DFT results

According to r2SCAN meta-GGA, a dilute Al impurity in Nb₂B₃ (#63) has a B-site substitutional solution enthalpy of Al of 2.31 eV, a heat of solution of aluminum on the boron sublattice at the solubility limit of 2.55 eV and a relaxation volume of Al on the B site of 9.9 Å^3.